DFT results

CdSnTeO<sub>6</sub> (space group P312, trigonal) by r2SCAN+rVV10 → crystallographic density D<sub>x</sub> 6.58 g cm⁻³, energy relative to competing phases 32 meV atom⁻¹, atomization energy per atom 4.20 eV atom⁻¹
Ga3AlO6 (space group R3) by r²SCAN → conduction-band effective mass 0.30 m₀
CoIrBe<sub>2</sub> intermetallic (space group Fm-3m, cubic) by r²SCAN → volume 10 Å³/atom
BaPbF4 (space group P4/mmm) by r²SCAN → electronic part of the relative permittivity (ε<sub>el</sub>) 2.69, lowest optical phonon frequency 40 cm⁻¹, maximum vibrational wavenumber 336 cm⁻¹
Zr3O4F4 (space group P-6) by r²SCAN → magnetic moment 0.0 μB per atom
Ra2LuBiO6 (space group Fm-3m) by HSE06 → formation energy from the elements -2.4 eV atom⁻¹
β-Zr<sub>2</sub>O(PO<sub>4</sub>)<sub>2</sub> by r2SCAN, of the electrons alone, at long wavelengths → refractive index 1.816, double refraction 0.149
RbNaB<sub>2</sub>F<sub>8</sub> (space group R-3m, rhombohedral), element: Na by a learned potential, harmonic, on a structure that the potential relaxed and DFT didn't → lowest zone-center optical phonon frequency (MLIP, imaginary shown as negative) 56 cm⁻¹, highest Γ-point phonon frequency without LO-TO splitting (machine-learning potential) 1133 cm⁻¹, minimum phonon frequency over cell-doubling q-points with a machine-learned interatomic potential (negative values denote imaginary frequencies) 23 cm⁻¹, frequency of the most unstable phonon mode with a machine-learned interatomic potential (negative, or 0 if all modes are stable) 0 cm⁻¹, upper limit of the phonon spectrum predicted by an ML potential 1222 cm⁻¹, first moment of the normalised phonon DOS from a machine-learned potential 412 cm⁻¹
Al6B19O30N5 (space group Cm) by HSE06 → calculated direct gap E<sub>g</sub>^dir 9.06 eV
infinite-layer SrFeO<sub>2</sub> (space group P4/mmm, tetragonal), element: Fe by r2SCAN+U+V → average U value from linear response theory with r²SCAN 6.45 eV, metal–ligand ⟨V⟩ (LR, r2SCAN) 1.16 eV
Tl<sub>3</sub>SbS<sub>4</sub> (space group I-43m, cubic) by r2SCAN+rVV10 → crystallographic density D<sub>x</sub> 6.36 g cm⁻³, energy relative to competing phases 27 meV atom⁻¹, atomization energy per atom 3.13 eV atom⁻¹; vs lab value: Tl3SbS4 (P1): density 6.45 g/cm³ (X-ray density, X-ray diffraction)
Na<sub>3</sub>Cd<sub>2</sub>TaO<sub>6</sub> (sodium cadmium tantalum oxide) (space group C2/m, monoclinic) by HSE06 → calculated direct gap E<sub>g</sub>^dir 3.99 eV, calculated energy gap including spin-orbit interaction 3.77 eV